1. Hf<sub>4</sub>C<sub>2</sub>N in C2/m, no. 12: DFT (r2SCAN) lightness in the CIE L*a*b* color space 68, CIE a* 2, CIELAB b* 0.00, metric chroma C*<sub>ab</sub> 2
2. BaNi<sub>2</sub>Ga in P6<sub>3</sub>/mmc, no. 194: DFT (r2SCAN) lightness in the CIE L*a*b* color space 75, CIE a* -1, CIELAB b* 0.00, metric chroma C*<sub>ab</sub> 1
3. BaNi<sub>2</sub>As<sub>4</sub> in I4/mmm, no. 139: DFT (r2SCAN) lightness in the CIE L*a*b* color space 74, CIE a* 2, CIELAB b* 8, metric chroma C*<sub>ab</sub> 9
4. TiTa3Co2 in Fmm2: DFT (r2SCAN) lightness in the CIE L*a*b* color space 81, CIE a* 1, CIELAB b* 3, metric chroma C*<sub>ab</sub> 3